First-principles data

OFR2 run on Sr2Ag2Ge in C2/c finished: density of states within about 0.2 eV of the Fermi level = 0.237 states/eV per atom